Computed values

Cd<sub>3</sub>BeS<sub>4</sub> (I-42m)
functional: r²SCAN
ω<sub>LO</sub>,max: 518 1/cm

BaCu(CO<sub>3</sub>)F<sub>2</sub> (Pbcm)
functional: r²SCAN and HSE06
ω<sub>LO</sub>,max: 1584 1/cm

BaCuScTeSe<sub>2</sub> (Cmcm)
functional: r²SCAN and r²SCAN+rVV10
ω<sub>LO</sub>,max: 255 1/cm

Fe<sub>2</sub>VAl (Fm-3m)
functional: r²SCAN
ω<sub>LO</sub>,max: 436 1/cm

Rb<sub>2</sub>Hg<sub>2</sub>PdBr<sub>8</sub> (C2/m)
functional: r²SCAN and r²SCAN+rVV10
ω<sub>LO</sub>,max: 254 1/cm

monoclinic PbSeO<sub>4</sub>
functional: r²SCAN
ω<sub>LO</sub>,max: 921 1/cm

RbLiCrO<sub>4</sub> (P31c)
functional: r²SCAN
ω<sub>LO</sub>,max: 993 1/cm

CsTmS<sub>2</sub> (R-3m)
functional: r²SCAN and r²SCAN+rVV10
ω<sub>LO</sub>,max: 298 1/cm

kieserite (MgSO<sub>4</sub>·H<sub>2</sub>O)
functional: r²SCAN
ω<sub>LO</sub>,max: 3393 1/cm

HoPS (Pnma)
functional: r²SCAN
ω<sub>LO</sub>,max: 395 1/cm

As<sub>2</sub>Te<sub>2</sub>O<sub>9</sub> (Cc)
functional: r²SCAN
ω<sub>LO</sub>,max: 902 1/cm

LiMgAlF<sub>6</sub> (P321)
functional: r²SCAN
ω<sub>LO</sub>,max: 724 1/cm

ZnCr<sub>2</sub>TiO<sub>6</sub> (R3)
functional: r²SCAN+U and HSE06
ω<sub>LO</sub>,max: 764 1/cm

BaZnGeSe4 (Ama2)
functional: r²SCAN and r²SCAN+rVV10
ω<sub>LO</sub>,max: 305 1/cm

gamma-MgH<sub>2</sub>
functional: r²SCAN
ω<sub>LO</sub>,max: 1413 1/cm

MnC6O6N2H6S2F6 (P-1)
functional: r²SCAN+U+rVV10 and HSE06
ω<sub>LO</sub>,max: 3148 1/cm

CaHfIrO<sub>6</sub> (P-31c)
functional: r²SCAN and HSE06
ω<sub>LO</sub>,max: 717 1/cm

Ba3TaAs3O (Pnma)
functional: r²SCAN and r²SCAN+rVV10
ω<sub>LO</sub>,max: 696 1/cm

Ag<sub>4</sub>CdGe<sub>2</sub>S<sub>7</sub> (Cc)
functional: r²SCAN
ω<sub>LO</sub>,max: 423 1/cm

La<sub>2</sub>SnS<sub>5</sub> (Pbam)
functional: r²SCAN
ω<sub>LO</sub>,max: 326 1/cm

ScPSe<sub>2</sub>S<sub>2</sub> (P-1)
functional: r²SCAN and r²SCAN+rVV10
ω<sub>LO</sub>,max: 555 1/cm

Ca4Al6O12(SO4) (I-4)
functional: r²SCAN
ω<sub>LO</sub>,max: 1151 1/cm

Ag2MgSiS4 (I-4)
functional: r²SCAN
ω<sub>LO</sub>,max: 534 1/cm

gallosilicate sodalite Na<sub>4</sub>Ga<sub>3</sub>Si<sub>3</sub>O<sub>12</sub>Cl
functional: r²SCAN
ω<sub>LO</sub>,max: 1023 1/cm

Mn<sub>3</sub>TeO<sub>6</sub> (R-3)
functional: r²SCAN+U and HSE06
ω<sub>LO</sub>,max: 725 1/cm

Cu<sub>2</sub>NiO<sub>3</sub> (Pmmn)
functional: r²SCAN+U and HSE06
ω<sub>LO</sub>,max: 623 1/cm

Ca<sub>2</sub>W<sub>3</sub>O<sub>8</sub> (Cm)
functional: r²SCAN+U
ω<sub>LO</sub>,max: 777 1/cm

beta-CdIn<sub>2</sub>Se<sub>4</sub> (I-4)
functional: r²SCAN and r²SCAN+rVV10
ω<sub>LO</sub>,max: 233 1/cm

BeZnSn<sub>2</sub>As<sub>4</sub> (I-42m)
functional: r²SCAN
ω<sub>LO</sub>,max: 487 1/cm

SrV<sub>4</sub>O<sub>10</sub> (Cm)
functional: r²SCAN+U and HSE06
ω<sub>LO</sub>,max: 1043 1/cm

K<sub>3</sub>V<sub>5</sub>O<sub>14</sub> (P31m)
functional: r²SCAN
ω<sub>LO</sub>,max: 1056 1/cm

AgInP<sub>2</sub>O<sub>7</sub> (P2<sub>1</sub>/c)
functional: r²SCAN
ω<sub>LO</sub>,max: 1254 1/cm